diamond cubic Si, Se-Pt pair (SeSi–PtSi), charge +1, spin 1/2, about C1 symmetry, nucleus: Pt with 3 Si at 2.32 to 2.34 Å and 1 Se at 2.52 Å, part of the defect and with the most spin | PBEsol on HSE06 geometries (remark: transition-metal guests' couplings missed their lab check; sensitive to the k-mesh; much of the isotropic part may be the PAW potential's error; rough, as it's sensitive to the k-mesh; the orbital term is left out, and may be large) | isotropic ¹⁹⁵Pt hyperfine coupling constant A_iso: -61.8 MHz